Simulation summary

cubic BAs, N diffusing interstitially, path: the lowest for long-range travel, charge +1; HSE06 (remark: not checked against measurements); E_mig 1.76 eV; migration volume (positive if pressure raises the barrier) -1.6 Å³; dE_m/dε for in-plane biaxial strain, (001) plane (ε > 0 in tension, min. over orientations) -59 meV/%; biaxial strain sensitivity of the activation energy for migration, (001) plane, tension positive, signed maximum over orientations 123 meV/%; lowest (signed) strain coefficient of the migration energy among orientations, under uniaxial tension along [110] -85 meV/%; largest (most positive) strain coefficient of the migration energy among orientations, under uniaxial tension along [110] 72 meV/%
Hf on Si's site near the interface of monoclinic HfO2(001) on amorphous SiO2, 2.6 Å into the amorphous SiO2 from interface 2, at a site bonded to 4 O, Fermi level at the VBM of monoclinic HfO2, against hcp Hf and Si; HSE06 (remark: one site in one model; includes a wider rearrangement of the stack; its depth differs with its charge; a hybrid's energy for a metal is a doubtful reference; not checked against measurements); formation energy of the +2 charge state -3.51 eV
a Ga vacancy near the interface of HfO2 on GaN(0001), 6.1 Å into the GaN from interface 1, the Ga face, (0001), of GaN against HfO2, at a site bonded to 4 N; HISS (remark: one site in one model; the same calculation in HSE06 missed its lab check); 0/-1 trap level above the GaN valence band edge 1.80 eV
clean ZrN(100) surface after uptake of 28.6 H atoms/nm², removal of one surface atom as Zr(g), periodic surface cell, 0.84 nm² in area; r2SCAN+rVV10 (remark: not checked against measurements; a rebuilt layer, which a real surface needn't reach; an upper bound); energy cost of removal at the easiest site found, with any ligands abstracted from the surface 9.63 eV
amorphous Ga-Zn oxide (Ga:Zn = 2:1), O atom (bonded to 2 Ga and 2 Zn; 3.40 Å from the defect) at an O vacancy with one H 2.3 Å away (charge -1; as H on metal; the missing O was bonded to 2 Ga and 1 Zn; the metals nearest to the vacant site are Zn at 1.2 Å, Ga at 1.7 Å, Ga at 2.5 Å, Ga at 3.0 Å and Ga at 3.1 Å); HSE06 on r2SCAN geometries (remark: such values missed their lab check; a learned potential made the glass; metals trap two of the electrons); nuclear quadrupole coupling constant C_Q of ¹⁷O -3.04 MHz
second transition state in the aqueous cleavage of the Zr-N bond of Zr(OH)3-NHZr(OH)3 (a cluster model of the oxidised surface of a nitride of Zr) by H3PO4, 3 further explicit waters, etchant at 1 mol/L, a path on which the metal first binds the new group; at this point: Zr-N breaks; B3LYP-D4/C-PCM; d(Zr–N) for the bond to the leaving group 3.479 angstrom; imaginary frequency magnitude 68 1/cm
monoclinic ZrO2, pair made of Ca on the Zr site and Cl on the O site, charge 0, spin 1/2, on the O site with 3 Zr at a mean 2.09 Å, about C1 symmetry, nucleus: Ca with 6 O at 2.17 to 2.44 Å and 1 Cl at 2.59 Å, part of the defect, 2.31 Å from the atom with the most spin; HSE06 (remark: this charge is never the stable one; the isotropic part lacks core polarization); smallest principal ⁴³Ca hyperfine interaction constant by absolute value 1.95 MHz; principal ⁴³Ca hyperfine coupling of middle magnitude 2.99 MHz; ⁴³Ca principal hyperfine constant A3 (largest in magnitude) 3.14 MHz
(0001)-oriented wurtzite-type Al0.75Y0.25N between B-terminated ZrB2(0001) electrodes at zero bias, 8 cation monolayers, ordered supercell with zigzag chains of the less abundant cation, AlB2-type ZrB2 strained to match the film in-plane, atomically abrupt single-domain model, layers indexed from the P-tail interface; r2SCAN+rVV10 (remark: not checked against measurements; the electrode is strained by up to 5.6%); average Bader charge of the cations in cation plane 1 2.28 e; average Bader charge of the cations in cation plane 2 2.28 e; average Bader charge of the cations in cation plane 3 2.28 e; average Bader charge of the cations in cation plane 4 2.28 e; average Bader charge of the cations in cation plane 5 2.28 e; average Bader charge of the cations in cation plane 6 2.28 e